Calculated properties

Task: estimate the transition-state theory on HSE06-D3(BJ)//r2SCAN+rVV10 result for the etch step (*Ge)(*GeH)2Ge(NH2) + HCl(g) → (*Ge)(*GeH)GeCl(NH2) + *GeH2 (HCl breaking the Ge-Ge chain bond) on Ge(110) surface with each topmost Ge atom bonded to one H atom (lateral cell size: 1.36 nm²) (remark: r2SCAN+rVV10 missed its lab check on barriers; a higher saddle may lie on the way; a proton is already shared or passed in the adsorbed state).
Answer: log10 of the rate constant of crossing the barrier in s⁻¹ (from the adsorbed state, 25 °C) -20.4, log10 of the rate constant of crossing the barrier in s⁻¹ (from the adsorbed state, 250 °C) -6.0 and log10 of the rate constant of crossing the barrier in s⁻¹ (from the adsorbed state, 600 °C) 1.8

Task: estimate the r2SCAN-D4//ωB97X-D3(BJ) result for the gas-phase dissociative ionization e⁻ + Sc(OH)(OiPr)2 → Sc(OH)(OiPr)⁺ + OiPr + 2 e⁻ (remark: not checked against measurements).
Answer: thermochemical threshold energy at 0 K 10.42 eV

Q: What does r2SCAN give for a Ga atom (bonded to 4 O; 3.39 Å from the defect) at an O vacancy holding one H (charge -1; as H on metal; the missing O was bonded to 2 In, 1 Ga and 1 Zn; nearest metals In at 1.7 Å, Zn at 2.2 Å, Ga at 2.3 Å, In at 3.1 Å and Ga at 3.4 Å) in amorphous 2:3:1 indium-gallium-zinc oxide (remark: not checked against measurements; a learned potential made the glass; it may ionize in a larger cell; metals trap two of the electrons, and in HSE06 such forms are almost never as stable as charge +1; without the cell's charged background, about 0.2 eV higher per unit of positive charge; with the core hole its sign may differ)?
A: The initial-state Ga 1s binding-energy shift (relative to its element's mean in the defect-free film) is 0.08 eV and the initial-state Ga 1s binding-energy shift (relative to the same atom without the defect) is 0.06 eV.

Task: estimate the PBEsol result for a lone tin adatom on otherwise adsorbate-free β-Si3N4(0001) (remark: the same calculation in r2SCAN+rVV10 missed its lab check on barriers; the surface is metastable, as it has a lower form).
Answer: hopping diffusion barrier in the easiest direction 0.853 eV

Task: estimate the r2SCAN on HSE06 geometries result for Zn on Si's site in 3C-SiC (F-43m) (3C polytype, charge -1, spin 1/2, about C3v symmetry, nucleus: C with 4 Si at 1.88 to 1.90 Å, 2.93 Å from the atom with the most spin, mean of 3 alike) (remark: in a test radical the isotropic part was over 25% off the all-electron value).
Answer: isotropic ¹³C hyperfine coupling a 15.8 MHz and axial ¹³C hyperfine coupling b (A∥ = a + 2b) 5.18 MHz

Task: estimate the r2SCAN+rVV10 result for pyridine adsorbed on hydroxylated tetragonal SrTiO3(001), SrO-ended, with 3.3 OH that bridge two Sr and 3.3 lattice OH per nm² (molecularly adsorbed at 0.83 per nm²) (remark: the real surface's reconstruction is left out; the surface is metastable, as it has a lower form).
Answer: net Bader charge on the adsorbate -0.02 e and vacuum level shift on adsorption -0.58 eV

Task: estimate the r2SCAN+rVV10 result for a wurtzite Al0.67Sc0.33N(0001) film sandwiched between two Pt(111) electrodes under short-circuit boundary conditions (8-cation-plane film, zigzag-chain ordered alloy, fcc Pt electrodes strained in-plane to match the film, sharp interfaces, single domain, Al monolayer in place of the interfacial Pt plane of the top electrode, P directed away from the top interface) (remark: the same calculation in HSE06 missed its lab check; an electrode reconstructed).
Answer: electron barrier (interface that the polarization points away from) 2.16 eV, electron barrier (interface that the polarization points toward) 2.19 eV, hole barrier (interface that the polarization points away from) 1.17 eV and hole barrier (interface that the polarization points toward) 1.14 eV

Task: estimate the r2SCAN result for an O atom (neighbours Ga at 1.85 Å (which has 4 O), Zn at 1.91 Å (4 O), In at 2.16 Å (5 O); 1.68 Å from the defect) at an O vacancy (charge +2; the missing O was bonded to 1 In, 1 Ga and 2 Zn; nearest metals Zn at 1.9 Å, Ga at 2.0 Å, Zn at 2.4 Å, In at 2.5 Å and Ga at 3.2 Å) in InGaZnO4 (amorphous) (remark: not checked against measurements; a learned potential made the glass; without the cell's charged background, about 0.2 eV higher per unit of positive charge; with the core hole its sign may differ).
Answer: initial-state O 1s binding-energy shift (relative to its element's mean in the defect-free film) 0.23 eV and initial-state O 1s binding-energy shift (relative to the same atom without the defect) 0.74 eV

Task: estimate the rev-vdW-DF2 result for (CH3)3CNH2 adsorbed on Ru(0001) precovered with 1.3 dmbd per nm² (1.59 nm² cell, dmbd: 2,3-dimethylbutadiene) (remark: this method missed its lab check on clean surfaces; the clean surface's cell may differ in width).
Answer: change in adsorption energy from the clean surface (positive if weaker) 0.20 eV

Q: What does r2SCAN+rVV10 with HSE06 band edges give for zinc substituting for cadmium (Zn(Cd)) in ordered Mg0.75Cd0.25Te (P-43m) (chemically ordered alloy)?
A: The only stable charge is 0.00 e.

Q: What does PBEsol ΔSCF on r2SCAN geometries give for lithium substituting for magnesium paired with a hydrogen interstitial (Li(Mg)–H(i)) in MgO (magnesia) (charge 0, atom: Mg with 1 H at 1.99 Å and 6 O at 1.99 to 2.24 Å, 2.0 Å from the defect) (remark: such values missed their lab check, which had only other elements; the frozen core may make Mg's shifts 10 to 20% too large)?
A: The core-level Mg 2p binding-energy shift (relative to the perfect crystal) is 0.23 eV.

Task: estimate the r2SCAN ΔSCF on r2SCAN+rVV10 geometries result for a C atom (in C6H18N3Ta; bonded to 3 H and N; one of 6 alike) of the adsorbed product of the step O-H* + O-Ta(NMe2)4* → (O)2Ta(NMe2)3* + HNMe2 (earlier: Ta(NMe2)5 binds at O-H and loses NMe2 as HNMe2) on a-SiO2 (4.1 OH/nm²) (coverage 0.69 × 10¹⁴ cm⁻²) (remark: not checked against measurements; one small patch, and a learned potential made the glass; the surface is metastable, as it has a lower form; the product may have lower forms).
Answer: core-level C 1s binding-energy shift (relative to C bonded to 3 H and N in gaseous Ta(NMe2)5) 0.24 eV, initial-state part of the C 1s shift (relative to C bonded to 3 H and N in gaseous Ta(NMe2)5) 0.69 eV and final-state (screening) part of the C 1s shift (relative to C bonded to 3 H and N in gaseous Ta(NMe2)5) -0.45 eV

Task: estimate the TASK result for an O vacancy with added H near the interface of amorphous SiO2 on amorphous InGaZnO4 (model 2) (6.6 Å into the amorphous InGaZnO4 from interface 1) (remark: one site in one model; one charge is only metastable; the passivant doesn't stay bonded at the defect; the defect moves or rebonds away from this site; an unsure charge correction; its depth differs with its charge; the same calculation in HSE06 missed its lab check).
Answer: transition level above valence band of amorphous InGaZnO4 (+3/+2) 4.75 eV

Q: What does a mean-field microkinetic model on optB88-vdW//rev-vdW-DF2 (worse than guessing on published processes) give for thermal ALD of ZrSi2 on Si-terminated ZrSi2(021) (axes c < a < b) from ZrCp2Cl2, then SiH4, then H2 (doses: 10 Pa for 2 s then 100 Pa for 10 s then 100 Pa for 10 s, with 5 s purges) (remark: this model missed its lab check; the model has no sink for the precursor's carbon, so any that stays limits growth; no growth of ZrSi2, with solid SiC favoured; that may be false, as this functional puts deposition too far uphill)?
A: The net Si growth per cycle (100 °C) is 0.00 atoms/nm², the net Zr growth per cycle (100 °C) is 0.00 atoms/nm², the net Si growth per cycle (200 °C) is 0.00 atoms/nm², the net Zr growth per cycle (200 °C) is 0.00 atoms/nm², the net Si growth per cycle (300 °C) is 0.00 atoms/nm² and the net Zr growth per cycle (300 °C) is 0.00 atoms/nm².

Task: estimate the HSE06 result for rhodium substituting for tin (Rh(Sn)) in rutile stannic oxide (lowest-energy configuration for each charge state) (remark: not checked against measurements).
Answer: change in formation energy at a hydrostatic volume change of -1.5% (charge -1, Fermi level at the valence band top) -44 meV, change in formation energy at a hydrostatic volume change of +1.5% (charge -1, Fermi level at the valence band top) 40 meV, change in formation energy at -2% biaxial strain in the (001) plane (charge -1, Fermi level at the valence band top) -67 meV, change in formation energy at +2% biaxial strain in the (001) plane (charge -1, Fermi level at the valence band top) 68 meV, change in formation energy at -1% strain under uniaxial stress along [100] (charge -1, Fermi level at the valence band top) -5 meV and change in formation energy at +1% strain under uniaxial stress along [100] (charge -1, Fermi level at the valence band top) 8 meV

Q: What does r2SCAN+rVV10//rev-vdW-DF2 give for SiH3Cl(a) → SiH3(a) + Cl(a) on Si-terminated TaSi2(10-12) predosed to a coverage of 6.5 I atoms/nm² (periodic surface cell of 1.53 square nanometres) (remark: the same calculation in rev-vdW-DF2 missed its lab check on clean surfaces' barriers; the surface itself rearranges; the layer rearranges into a higher form than its reference, and a lower one may exist; an adsorbed state may be short-lived; the barrier may be far too high, as the path may not begin at the reactant's lowest pose; the search may have missed a lower arrangement of the layer)?
A: The reverse activation barrier from the separately adsorbed products is 0.87 eV.